Calculated properties

Calculations on the gas-phase reaction ZnH(OtBu) → Zn(OtBu) + H with a collision-limit estimate on CCSD(T)//PBE0-D3(BJ) (remark: not checked against measurements) yield a log10 of an upper bound on the high-pressure rate constant in s⁻¹ (200 °C) of -21.7, a log10 of an upper bound on the high-pressure rate constant in s⁻¹ (300 °C) of -15.0 and a log10 of an upper bound on the high-pressure rate constant in s⁻¹ (400 °C) of -10.3. With a collision-limit estimate on CCSD(T)//PBE0-D3(BJ), we obtain for the gas-phase reaction LaCp3(NH3) → LaCp3 + NH3 (remark: not checked against measurements) a log10 of an upper bound on the high-pressure rate constant in s⁻¹ (200 °C) of 8.3, a log10 of an upper bound on the high-pressure rate constant in s⁻¹ (300 °C) of 9.8 and a log10 of an upper bound on the high-pressure rate constant in s⁻¹ (400 °C) of 10.8. With a collision-limit estimate on PBE0-D3(BJ), we obtain for the gas-phase reaction Si(OMe)3(OEt) → Si(OMe)3 + OEt (remark: not checked against measurements) a log10 of an upper bound on the high-pressure rate constant in s⁻¹ (200 °C) of -33.5, a log10 of an upper bound on the high-pressure rate constant in s⁻¹ (300 °C) of -24.1 and a log10 of an upper bound on the high-pressure rate constant in s⁻¹ (400 °C) of -17.5. Calculations on the gas-phase reaction P(SiMe3)Cl2 → PCl2 + SiMe3 with a collision-limit estimate on CCSD(T)//PBE0-D3(BJ) (remark: not checked against measurements) yield a log10 of an upper bound on the high-pressure rate constant in s⁻¹ (200 °C) of -12.0, a log10 of an upper bound on the high-pressure rate constant in s⁻¹ (300 °C) of -6.6 and a log10 of an upper bound on the high-pressure rate constant in s⁻¹ (400 °C) of -2.8. With a collision-limit estimate on PBE0-D3(BJ), we obtain for the gas-phase reaction NiI → Ni + I (remark: not checked against measurements; spin-orbit coupling is treated only roughly; a ground state's spin is unsure) a log10 of an upper bound on the high-pressure rate constant in s⁻¹ (200 °C) of -15.1, a log10 of an upper bound on the high-pressure rate constant in s⁻¹ (300 °C) of -9.9 and a log10 of an upper bound on the high-pressure rate constant in s⁻¹ (400 °C) of -6.3. Calculations on the gas-phase reaction BiMe → Bi + Me with a collision-limit estimate on ωB97M(2)//PBE0-D3(BJ) (remark: not checked against measurements) yield a log10 of an upper bound on the high-pressure rate constant in s⁻¹ (200 °C) of -3.0, a log10 of an upper bound on the high-pressure rate constant in s⁻¹ (300 °C) of 0.3 and a log10 of an upper bound on the high-pressure rate constant in s⁻¹ (400 °C) of 2.6. With a collision-limit estimate on CCSD(T)//PBE0-D3(BJ), we obtain for the gas-phase reaction GeEt → Ge + Et (remark: not checked against measurements) a log10 of an upper bound on the high-pressure rate constant in s⁻¹ (200 °C) of -8.8, a log10 of an upper bound on the high-pressure rate constant in s⁻¹ (300 °C) of -4.4 and a log10 of an upper bound on the high-pressure rate constant in s⁻¹ (400 °C) of -1.3. With a collision-limit estimate on r2SCAN-D4//PBE0-D3(BJ), we obtain for the gas-phase reaction B(nPr)3 → B(nPr)2 + nPr (remark: not checked against measurements) a log10 of an upper bound on the high-pressure rate constant in s⁻¹ (200 °C) of -21.1, a log10 of an upper bound on the high-pressure rate constant in s⁻¹ (300 °C) of -13.8 and a log10 of an upper bound on the high-pressure rate constant in s⁻¹ (400 °C) of -8.7.